Calculated properties

Calculations on the etch step (*Si)Si(OH)3 + HF(g) → *SiH + SiF(OH)3(g) (HF breaking the last Si-Si back bond; once the site has reacted with 2 H2O) on Si(110):H (1 H per top Si) (simulation box with 1.25 nm² in-plane area) with RPBE//r²SCAN+rVV10 (remark: r2SCAN+rVV10 missed its lab check on barriers; may include the relief of strain in an etched pit) yield an Ea,rev (from adsorbed products) of 4.80 eV.
Calculations on an O vacancy near the interface of amorphous Y2O3 on amorphous SiO2 (1.3 Å into the amorphous Y2O3 from interface 1, total charge 0, reaction: among the atoms of the O vacancy + H2, a step that breaks Y-O, Y-H, Y-O and Y-H and forms Y-H, Y-O, Y-H and Y-H) with HISS (remark: one path at one site in one model; a more direct path may be much lower; an end point may not be fully relaxed; more than one step, with one saddle converged; the path dips below its end; not checked against measurements) yield an energy of the transition state relative to the final state of 1.34 eV.
Calculations on an O3≡Si• dangling bond near the SiO2/Si0.5Ge0.5(001) interface, with the Si0.5Ge0.5 pseudomorphically strained to Si (3.6 Å into the amorphous SiO2 from interface 2, total charge 0, reaction: Si-H + HCl → Si-Cl + H2) with HSE06 (remark: one path at one site in one model; the products have a lower arrangement; not checked against measurements) yield an energy of the transition state relative to the final state of 2.06 eV and a reaction energy of -0.39 eV.
Calculations on the reaction O-H* + (O)2Ti(NMe2)2* → (O)3Ti(NMe2)* + HNMe2 (later ligand exchange; following O-H* + Ti(NMe2)4 → O-Ti(NMe2)3* + HNMe2 and then O-H* + O-Ti(NMe2)3* → (O)2Ti(NMe2)2* + HNMe2; the grafted Ti is bonded to two O of the surface) on hydroxylated anatase-phase TiO2 (001), terminal OH site density 4.7 per nm² (slab model with a 1.28 nm² lateral cell) with HSE06-D3(BJ)//r²SCAN+rVV10 (remark: r2SCAN+rVV10 missed its lab check on barriers; a lower path may exist; other bonds change too; the proton has already passed before the step; the starting fragment isn't quite the equation's) yield an Ea,rev (from adsorbed products) of 1.43 eV and a maximum uphill energy along the full pathway through desorption, from any state to any later one of 1.46 eV.
With r²SCAN+rVV10, we obtain for a regular hafnium–oxygen bond near the interface of amorphous HfO2 on monolayer WS2 (2.2 Å into the amorphous HfO2 from interface 1, total charge 0, reaction: Hf-O + HF → Hf-F + H-O) (remark: one path at one site in one model; a doubtful saddle; no saddle lies above both ends; not checked against measurements) an energy of the transition state relative to the final state of 1.31 eV.
Calculations on a regular Hf–O bond near the interface of orthorhombic-phase Hf0.5Zr0.5O2(100) on amorphous SiO2 (0.2 Å into the orthorhombic Hf0.5Zr0.5O2 from interface 1, total charge 0, reaction: among the atoms of Hf-O + HF, a step that breaks Zr-O, Hf-O, Hf-O, Hf-O, Si-O and F-H and forms Zr-O, Hf-O, Hf-O, Si-F and O-H) with HSE06 (remark: one path at one site in one model; a more direct path may be much lower; an end point may not be fully relaxed; the path dips below its end; not checked against measurements) yield an energy of the transition state relative to the final state of 1.53 eV.
Calculations on the etch step *Ga + *SbH2 + HCl(g) → *Ga-Cl + SbH3(g) (HCl turning SbH2 into SbH3; once the site has reacted with 2 HCl) on bare GaSb(110) (1.58 nm² cell) with r²SCAN+rVV10 (remark: not checked against measurements; a higher saddle may lie on the way; the saddle covers only a later part of the step; the saddle covers only part of the step) yield an Ea,rev (from adsorbed products) of 0.16 eV.
Calculations on a regular O atom near the interface of amorphous SiO2 on rutile SnO2(101) (0.3 Å into the rutile SnO2 from interface 1, total charge +1, reaction: O-H → H on another O, sought towards the channel's middle) with r2SCAN (remark: one path at one site in one model; not checked against measurements) yield an energy of the transition state relative to the final state of 1.18 eV.
With HISS, we obtain for an O3≡Si• dangling bond near the SiO2/Si(110) interface (4.3 Å into the amorphous SiO2 from interface 2, total charge 0, reaction: Si• + H2O → Si-OH + H) (remark: one path at one site in one model; an end point may not be fully relaxed; the climb out of an intermediate well exceeds this barrier; more than one step, with one saddle converged; not checked against measurements) an energy of the transition state relative to the final state of 0.89 eV.
Calculations on the etch step (*O)2SiF2 + HF(g) + H2O(g) → (*O)SiF3 + *OH + H2O(g) (HF breaking the Si-O back bond, with H2O as the proton's relay) on silanol-terminated alpha-quartz SiO2 (0001) surface, 9.7 OH nm⁻², all geminal (periodic surface cell, 1.44 nm² in area) with RPBE//r²SCAN+rVV10 (remark: r2SCAN+rVV10 missed its lab check on barriers; a higher saddle may lie on the way; a lower path may exist; the saddle covers only a later part of the step; the saddle covers only part of the step) yield a reverse activation barrier relative to the adsorbed products of 0.76 eV.
Calculations on the etch step *Ga + *OH + HBr(g) → *Ga-Br + H2O(g) (HBr turning OH into H2O) on GaN(0001) surface with 3/4 ML OH and 1/4 ML H2O atop the surface Ga atoms (periodic surface cell, 1.05 nm² in area) with ωB97M-V//r²SCAN+rVV10 (remark: not checked against measurements; a higher saddle may lie on the way; other bonds change too; the polar slab has an unscreened field; the saddle covers only a later part of the step; the saddle covers only part of the step; the saddle may be that of another motion; the surface is metastable, as it has a lower form) yield a reverse activation barrier relative to the adsorbed products of 0.11 eV.
With r2SCAN, we obtain for an unbroken Si-O bond near the interface between amorphous SiO2 and β-Ga2O3(-201) (1.7 Å into the amorphous SiO2 from interface 1, total charge 0, reaction: Si-O + H2 → Si-H + H-O) (remark: one path at one site in one model; the bonds that change differ from those named; an end point may not be fully relaxed; more than one step, with one saddle converged; not checked against measurements) an energy of the transition state relative to the final state of 1.57 eV.
With r2SCAN, we obtain for O-vacancy defect near the interface of an amorphous ZrO2 film on amorphous Al2O3 (5.2 Å into the amorphous Al2O3 from interface 1, total charge +2, reaction: H in the O vacancy + H on a nearby anion → the vacancy + H2) (remark: one path at one site in one model; the end was held apart, and is no minimum; the end differs between HSE06 and r2SCAN; not checked against measurements) an energy of the transition state relative to the final state of 0.10 eV and a reaction energy of 0.73 eV.
With HSE06, we obtain for a silicon dangling bond back-bonded to three nitrogen atoms near the interface of Si3N4 on polar Al0.25Ga0.75N faces (5.1 Å into the amorphous Si3N4 from interface 2, the N face, (000-1), of Al0.25Ga0.75N against Si3N4, total charge 0, reaction: Si• + NH3 → Si-NH2 + H) (remark: one path at one site in one model; the bonds that change differ from those named; an end point may not be fully relaxed; not checked against measurements) an energy of the transition state relative to the final state of 0.22 eV.
Calculations on a Si dangling bond (backed by two Si and one Ge, a centre of the Pb family) near the interface of SiO2 on strained Si0.75Ge0.25(001), lattice-matched in-plane to Si (0.9 Å into the Si0.75Ge0.25 from interface 1, total charge 0, reaction: Si-H + H2S → Si-SH + H2) with HISS (remark: one path at one site in one model; the products have a lower arrangement; not checked against measurements) yield an energy of the transition state relative to the final state of 1.32 eV.
Calculations on the C_2O≡Si• center near the SiO2/3C-SiC(001) interface (0.8 Å into the 3C-SiC from interface 1, total charge 0, reaction: Si• + H2O → Si-OH + H) with LC-ωPBE (remark: one path at one site in one model; the bonds that change differ from those named; a higher saddle may be missing; the products have a lower arrangement; not checked against measurements) yield an energy of the transition state relative to the final state of 1.01 eV.
Calculations on the reaction H2O(g) → OH* + H* (dissociative adsorption) at two neighbouring top atoms (bare C and bare C) on otherwise H-covered diamond(111) (0.88 nm² cell) with rev-vdW-DF2//r²SCAN+rVV10 (remark: r2SCAN+rVV10 missed its lab check on barriers; a spin crossing wasn't calculated) yield a ΔE‡_rev of 3.38 eV.
Calculations on the reaction O-H* + O-SiH(NMe2)2* → (O)2SiH(NMe2)* + HNMe2 (later ligand exchange; following O-H* + SiH(NMe2)3 → O-SiH(NMe2)2* + HNMe2; the grafted Si is bonded to one O of the surface) on hydroxyl-covered α-Al2O3(0001) surface bearing 15.3 bridging OH groups nm⁻² (slab model with a 1.37 nm² lateral cell) with r²SCAN+rVV10 (remark: this method missed its lab check on barriers; a higher saddle may lie on the way; a lower path may exist; other bonds change too; the by-product is still bonded) yield an Ea,rev (from adsorbed products) of 0.68 eV.
With HSE06-D3(BJ)//r²SCAN+rVV10 with a CCSD(T) cluster correction, we obtain for the reaction N-SiH3* + N2H4 → N-SiH2(NHNH2)* + H2 (co-reactant's ligand exchange; following N-H* + SiH3(NiPr2) → N-SiH3* + HNiPr2; the grafted Si is bonded to one NH of the surface) on NH2/NH-terminated β-Si3N4(0001) (6.0 and 6.0 nm⁻², respectively) (simulation box cross-sectional area: 1.50 nm2) (remark: r2SCAN+rVV10 missed its lab check on barriers; a higher saddle may lie on the way; the saddle covers only a later part of the step; the saddle covers only part of the step) an activation barrier for the reverse reaction, starting from the adsorbed products of 1.63 eV.
Calculations on a regular Hf-O bond in the near-interface region of HfO2 on the (001) surface of Ge (1.8 Å into the amorphous HfO2 from interface 1, the upper (001) face of Ge against HfO2, total charge 0, reaction: among the atoms of Hf-O + H2O, a step that breaks Ge-Ge, O-Hf, O-Hf, Hf-O and O-H and forms Ge-O, Hf-O, Hf-O and O-H) with r²SCAN+rVV10 (remark: one path at one site in one model; a more direct path may be much lower; an end point may not be fully relaxed; not checked against measurements) yield an energy of the transition state relative to the final state of 2.42 eV.
Calculations on the etch step *HfF4 + HF(g) → *HfF4-F + H (on 1 O), where F is shared with Hf (HF splitting its H-F bond) on amorphous HfO2 surface with an F coverage of 6.7 nm⁻² (seven-coordinate hafnium site, initial bond distances 1.96, 2.03, 2.03 Å to oxygen and 2.16, 2.18, 2.25, 2.43 Å to fluorine, 1.19 nm² cell) with r²SCAN+rVV10 (remark: not checked against measurements; a barrierless path may exist; a higher saddle may lie on the way; one patch of a glass that a learned potential made; one site of one small amorphous model; other bonds change too; the product isn't quite the equation's; the saddle covers only a later part of the step; the saddle covers only part of the step; the surface is metastable, as it has a lower form) yield an activation barrier in the reverse direction of 0.15 eV.
Calculations on the etch step *InF + F2(g) → *InF-F + F (on 1 P), where F is shared with In (F2 splitting its F-F bond; once the site has reacted with 1 F2) on clean (110) surface of InP (periodic surface cell, 1.47 nm² in area) with HSE06-D3(BJ)//r²SCAN+rVV10 (remark: not checked against measurements; a barrierless path may exist; a higher saddle may lie on the way; a lower path may exist; the saddle covers only a later part of the step; the saddle covers only part of the step) yield an activation barrier in the reverse direction of 0.05 eV.
Calculations on a V_O defect in the vicinity of the interface between HfO2/SiO2 and Si0.75Ge0.25(001) coherently strained to Si (0.7 Å into the amorphous SiO2 from interface 1, the upper (001) face of Si0.75Ge0.25 against SiO2, total charge 0, reaction: Si-Si + HF → Si-F + H-Si) with HISS (remark: one path at one site in one model; the products have a lower arrangement; not checked against measurements) yield an energy of the transition state relative to the final state of 3.08 eV and a reaction energy of -1.72 eV.
Calculations on a Si dangling bond with three Si back-bonds in the near-interface region of Si(001) covered by HfO2 (0.7 Å into the Si from interface 2, the lower (001) face of Si against HfO2, total charge 0, reaction: Si-H + NH3 → Si-NH2 + H2) with r²SCAN+rVV10 (remark: one path at one site in one model; an end point may not be fully relaxed; more than one step, with one saddle converged; the products have a lower arrangement; not checked against measurements) yield an energy of the transition state relative to the final state of 1.13 eV.